Calculations on bismuth solute at the Σ7 CSL symmetric tilt boundary (321)[-111] in fcc copper (on the Cu site under the strongest compression, 1 solute/0.96 nm²) with r2SCAN (remark: this method missed its lab check) yield a segregation energy from a substitutional site in bulk Cu (negative if bound) of -0.42 eV.